DFT results

Task: estimate the r2SCAN meta-GGA result for Na2Ru3Rh3B4 (P6/mmm).
Answer: net magnetization 0.26 Bohr magnetons per atom

Q: What does HSE06 hybrid DFT give for Na4LiTlSe4 (I222)?
A: The net magnetization is 0.00 Bohr magnetons per atom.

Q: What does r2SCAN+rVV10 give for bismuth trioxide (C2/m)?
A: The net magnetization is 0.00 Bohr magnetons per atom.

Q: What does r2SCAN+U give for VReCl6 (Pmn21)?
A: The net magnetization is 0.00 Bohr magnetons per atom.

Task: estimate the r2SCAN meta-GGA result for Sr2MnGaO5 (Ima2).
Answer: net magnetization 0.00 Bohr magnetons per atom

Q: What does r2SCAN meta-GGA give for Ag5H2F12 (P2_1/c) (remark: the magnetic order is undecided)?
A: The net magnetization is 0.05 Bohr magnetons per atom.

Task: estimate the r2SCAN+rVV10 result for LaNiO3 (R-3c).
Answer: net magnetization 0.00 Bohr magnetons per atom

Q: What does r2SCAN meta-GGA give for thallium monosulfide (R-3m)?
A: The net magnetization is 0.00 Bohr magnetons per atom.